DFT results

At the r²SCAN level, Au5Pd6Hf (Cmmm) shows an optical dielectric constant (real part, 633 nm) of -1.8 and an imaginary part of the relative permittivity at 633 nm of 24.

According to r²SCAN, Al4PtIr3La2 (P-4m2) has an optical dielectric constant (real part, 633 nm) of 1.4 and an imaginary part of the relative permittivity at 633 nm of 17.